Ca2La4Sn2CN (space group I4/mmm) by HSE06 hybrid DFT -> lowest optical phonon at the zone centre (negative if imaginary) 39.28 cm⁻¹
CaHe2TiF6 (space group Fm-3m) by GGA-PBEsol -> lowest optical phonon at the zone centre (negative if imaginary) 49.28 cm⁻¹, mean electronic relative permittivity 2.198, long-wavelength refractive index (mean over directions) 1.482, birefringence (extraordinary less ordinary index) 0.000
BaSnF6 (barium tin fluoride) (space group Fm-3m), +1.6% biaxial strain in the (001) plane by r2SCAN meta-GGA -> lowest optical phonon at the zone centre (negative if imaginary) 34.29 cm⁻¹, mean electronic relative permittivity 1.774, long-wavelength refractive index (mean over directions) 1.332, birefringence (extraordinary less ordinary index) 0.003
Ge6SiC (space group P3m1) by r2SCAN meta-GGA -> lowest optical phonon at the zone centre (negative if imaginary) 56.44 cm⁻¹
Zn2Hg4Se5Te (space group P3m1), +3% biaxial strain in the (10-10) plane, other dimensions held by PET-MAD-S 1.6 (machine-learned potential) -> lowest optical phonon at the zone centre (negative if imaginary) 18.42 cm⁻¹
Ti-V-Ir compound Ti2V2Ir (space group I4/mmm) by MACE-MPA-0 (machine-learned potential) -> lowest optical phonon at the zone centre (negative if imaginary) 121.0 cm⁻¹
SrZnCdF6 (space group P312), -1% biaxial strain in the (0001) plane by r2SCAN meta-GGA -> lowest optical phonon at the zone centre (negative if imaginary) 55.45 cm⁻¹, mean electronic relative permittivity 2.203, long-wavelength refractive index (mean over directions) 1.484, birefringence (extraordinary less ordinary index) -0.033
Ba2HFBr2 (space group P-4m2) by optB88-vdW -> lowest optical phonon at the zone centre (negative if imaginary) 74.06 cm⁻¹
Nb-Ru-Rh-Al compound NbRuRhAl (space group I-4m2) by SevenNet-l3i5 (machine-learned potential) -> lowest optical phonon at the zone centre (negative if imaginary) 88.83 cm⁻¹
K2PtTe2 (potassium platinum telluride) (space group Cmc21) by SevenNet-0 (machine-learned potential) -> lowest optical phonon at the zone centre (negative if imaginary) 11.40 cm⁻¹
CoPt3O6 (cobalt platinum oxide) (space group Cmmm), at 8 GPa by r2SCAN meta-GGA (remark: not the ground state) -> lowest optical phonon at the zone centre (negative if imaginary) 121.5 cm⁻¹
SnTe3 (tin telluride) (space group P4/mmm) by r2SCAN meta-GGA (remark: doubtful) -> lowest optical phonon at the zone centre (negative if imaginary) 12.44 cm⁻¹
hexagonal ZnS, +2.25% shear strain between [1-100] and [0001] by GGA-PBEsol -> lowest optical phonon at the zone centre (negative if imaginary) 68.75 cm⁻¹
Hf-Pt-Rh compound Hf4PtRh (space group P4/mmm) by PET-MAD-S 1.6 (machine-learned potential) -> lowest optical phonon at the zone centre (negative if imaginary) 57.25 cm⁻¹
InGa4P2As3 (space group R3m), +2.4% biaxial strain in the (0001) plane by r2SCAN meta-GGA -> lowest optical phonon at the zone centre (negative if imaginary) 43.93 cm⁻¹
YGaAl2N4 (yttrium gallium aluminum nitride) (space group Pmm2), +3.6% uniaxial strain along [010] by optPBE-vdW -> lowest optical phonon at the zone centre (negative if imaginary) 133.6 cm⁻¹
Ga3B2As5 (space group I-4m2) by GGA-PBEsol -> lowest optical phonon at the zone centre (negative if imaginary) 58.57 cm⁻¹, mean lattice thermal conductivity at 300 K 22.45 W/(m K), lattice thermal conductivity across the c axis at 300 K 26.58 W/(m K), mean lattice thermal conductivity at 300 K with a single isotope of each element 23.24 W/(m K)
AgIn3As2S2 (space group P-4m2), at 3 GPa by r2SCAN meta-GGA -> lowest optical phonon at the zone centre (negative if imaginary) 25.57 cm⁻¹
PtPbBiO6 (platinum lead bismuth oxide) (space group P312), +2.4% biaxial strain in the (0001) plane, other dimensions held by r2SCAN meta-GGA -> lowest optical phonon at the zone centre (negative if imaginary) 71.59 cm⁻¹
rock-salt ZrN, -2.4% biaxial strain in the (111) plane, other dimensions held by AM05 -> lowest optical phonon at the zone centre (negative if imaginary) 545.3 cm⁻¹
Cu-Au-Ag compound Cu2Au2Ag (space group C2/c) by r2SCAN meta-GGA -> lowest optical phonon at the zone centre (negative if imaginary) 35.08 cm⁻¹
Ca-Ag-Al-Ga compound Ca2Ag6AlGa3 (space group P-6m2) by r2SCAN meta-GGA -> lowest optical phonon at the zone centre (negative if imaginary) 43.33 cm⁻¹
SrCuO6I (space group P312), +1.5% uniaxial strain along [1-100], other dimensions held by GGA-PBEsol -> lowest optical phonon at the zone centre (negative if imaginary) 116.8 cm⁻¹
Mg-Y-Al-In compound Mg3Y6Al2In (space group Immm), +4.5% shear strain between [010] and [001] by r2SCAN meta-GGA -> lowest optical phonon at the zone centre (negative if imaginary) 49.89 cm⁻¹
Hf3NbCN3 (space group Pm-3m) by PET-OMAD-S (machine-learned potential) -> lowest optical phonon at the zone centre (negative if imaginary) 103.7 cm⁻¹
SnSeS4 (space group P2/m) by r2SCAN+rVV10 -> lowest optical phonon at the zone centre (negative if imaginary) -87.40 cm⁻¹
Hf-Co-Zn compound HfCo3Zn2 (space group P4/mmm) by PET-OMat-S (machine-learned potential) -> lowest optical phonon at the zone centre (negative if imaginary) 95.02 cm⁻¹
GeSbSe3 (space group R-3) by rVV10 -> lowest optical phonon at the zone centre (negative if imaginary) 34.52 cm⁻¹
zinc-blende GaSb (space group F-43m), +3% biaxial strain in the (110) plane by GGA-PBEsol -> lowest optical phonon at the zone centre (negative if imaginary) 201.4 cm⁻¹, mean lattice thermal conductivity at 300 K 24.34 W/(m K), mean lattice thermal conductivity at 300 K with a single isotope of each element 24.84 W/(m K); vs expt.: unstrained GaSb (F-43m): thermal conductivity 32 W/(m K)
Ba2TaO4 (space group I4/mmm) by SevenNet-0 (machine-learned potential) -> lowest optical phonon at the zone centre (negative if imaginary) 76.24 cm⁻¹
HfTiSe2Te2 (space group Pm), +0.5% biaxial strain in the (100) plane by r2SCAN+D3(BJ) -> lowest optical phonon at the zone centre (negative if imaginary) 75.13 cm⁻¹
LiGaSTe (space group Cc) by r2SCAN meta-GGA -> lowest optical phonon at the zone centre (negative if imaginary) 68.71 cm⁻¹, mean electronic relative permittivity 5.806, long-wavelength refractive index (mean over directions) 2.410